Computed values

compound, case, theory, remark, result
"aqueous cleavage of the In-O bond of In(OH)2(H2O)-OZn(OH)(H2O)2 (a cluster model of an oxide of In, Ga, Zn or Sn, such as IGZO or ITO) by F⁻", "microsolvated by 3 extra waters, 1 mol/L etchant, metal binds the entering ligand first", r²SCAN-D4/SMD//B3LYP-D4, "this method missed its lab check; the change with temperature is unreliable; the metal has fewer neighbors than in many solids, so may react far more easily than its film; the metal may hold too few waters; ωB97M-V's barriers on metals are below measured ones; forms with a further bridge, which can be much lower, were left out", log10(k_Eyring/s⁻¹) per bond at 80 °C with 1 mol/L etchant 7.2
aqueous cleavage of the Ge-Ge bond of Ge(OGeH3)3-GeH3 (a cluster model of germanium under its native oxide) by OH⁻, "associative pathway, 3 additional explicit waters, etchant concentration 1 mol/L", ωB97M-V/C-PCM//B3LYP-D4, this method missed its lab check; the change with temperature is unreliable; ωB97M-V's barriers for Ge and SiGe are far above those from measured etch rates, log10(k_Eyring/s⁻¹) per bond at 80 °C with 1 mol/L etchant 1.1
"attack of HF2⁻, accompanied by NH4⁺, that cleaves the Zr–O bond of Zr(OH)3-OZr(OH)3 (a molecular model of ZrO2) in water", "with 3 extra waters treated explicitly, 1 mol L⁻¹ preassembled etchant, metal first coordinates the incoming group", r²SCAN-D4/SMD//B3LYP-D4, "this method missed its lab check; the change with temperature is unreliable; rough, as its top isn't a saddle; the metal has fewer neighbors than in many solids, so may react far more easily than its film; the metal may hold too few waters; ωB97M-V's barriers on metals are below measured ones; forms with a further bridge, which can be much lower, were left out", log10(k_Eyring/s⁻¹) per bond at 80 °C with 1 mol/L pre-associated etchant 5.9
the aqueous cleavage of the Si-N bond of SiH3-NHSiH3 (a cluster model of hydrogen-rich nitride or polysilazane) by water, "3 further explicit waters, in pure water, associative path", PBE0-D3(BJ)/SMD//B3LYP-D4, this method missed its lab check; the change with temperature is unreliable; ωB97M-V's Si-N barriers are far below those from measured etch rates, lg(k/s⁻¹) per bond from Eyring theory in pure H2O at 80 °C -1.7; lg(k/s⁻¹) per bond from Eyring theory in pure H2O at 160 °C -0.4
the aqueous oxidation of the Si-Si bond of Si(SiH3)F2-SiH3 (a cluster model of silicon) by Cl2, "3 further explicit waters, etchant at 1 mol/L, multistep oxidation", r²SCAN-D4/SMD//B3LYP-D4, this method missed its lab check; the change with temperature is unreliable, log10(k_Eyring/s⁻¹) per bond at 80 °C with 1 mol/L etchant 1.6
"SiH(OH)2-SiH3 + HO2⁻ reaction in water (Si–Si bond oxidation, silicon cluster model)", "3 additional explicit water molecules, 1 M etchant, stepwise oxidation", r²SCAN-D4/SMD//B3LYP-D4, this method missed its lab check; the change with temperature is unreliable, log10(k_Eyring/s⁻¹) per bond at 80 °C with 1 mol/L etchant 8.4
wet-etch step in which HF in water breaks the Si-N bond of the SiCN cluster model Si(NH2)3-NHCH3, "associative pathway, 3 additional explicit waters, etchant concentration 1 mol/L", r²SCAN-D4/SMD//B3LYP-D4, this method missed its lab check; the change with temperature is unreliable; ωB97M-V's Si-N barriers are far below those from measured etch rates, log10(k_Eyring/s⁻¹) per bond at 80 °C with 1 mol/L etchant 9.2
combined attack of HF and H3O⁺ on a Si(NH2)3-N(CH3)SiH3 cluster representing SiCN with Si–N bond rupture in aqueous medium, "associative mechanism, 3 additional explicit waters, preformed etchant complex at 1 mol/L", LC-ωPBE-D3(BJ)/SMD//B3LYP-D4, "this method missed its lab check; the change with temperature is unreliable; probably overstates the barrier, as another protonated group would leave first; a lower path may exist; ωB97M-V's Si-N barriers are far below those from measured etch rates", log10(k_Eyring/s⁻¹) per bond at 80 °C with 1 mol/L pre-associated etchant 6.2
attack by OH⁻(aq) on the SiON model cluster Si(NHSiH3)(OSiH3)(OH)-NHSiH3 with rupture of the Si–N bond, "associative pathway, 3 additional explicit waters, etchant concentration 1 mol/L", ωB97M-V/C-PCM//B3LYP-D4, this method missed its lab check; the change with temperature is unreliable; ωB97M-V's Si-N barriers are far below those from measured etch rates, log10(k_Eyring/s⁻¹) per bond at 80 °C with 1 mol/L etchant 6.0
aqueous cleavage of the Si-O bond of Si(CH3)3-OSiH3 (a cluster model of a low-k organosilicate) by water (helped by H2PO4⁻), "3 additional explicit water molecules, 1 M etchant, direct pathway without adduct formation", LC-ωPBE-D3(BJ)/SMD//B3LYP-D4, this method missed its lab check; the change with temperature is unreliable, log10(k_Eyring/s⁻¹) per bond at 80 °C with 1 mol/L etchant -7.3; log10(k_Eyring/s⁻¹) per bond at 160 °C with 1 mol/L etchant -5.1
the aqueous cleavage of the Ge-Ge bond of Ge(GeH3)2(OH)-GeH3 (a cluster model of germanium) by water, "3 further explicit waters, in pure water, direct path with no adduct", PBE0-D3(BJ)/SMD//B3LYP-D4, "this method missed its lab check; the change with temperature is unreliable; rough, as its top isn't a saddle; ωB97M-V's barriers for Ge and SiGe are far above those from measured etch rates", lg(k/s⁻¹) per bond from Eyring theory in pure H2O at 80 °C -10.0; lg(k/s⁻¹) per bond from Eyring theory in pure H2O at 160 °C -7.3
the aqueous cleavage of the Ge-H bond of GeH(SiH3)2-H (a cluster model of SiGe) by water, "3 further explicit waters, in pure water, direct path with no adduct", r²SCAN-D4/SMD//B3LYP-D4, this method missed its lab check; the change with temperature is unreliable; ωB97M-V's barriers for Ge and SiGe are far above those from measured etch rates, lg(k/s⁻¹) per bond from Eyring theory in pure H2O at 80 °C -13.3; lg(k/s⁻¹) per bond from Eyring theory in pure H2O at 160 °C -10.1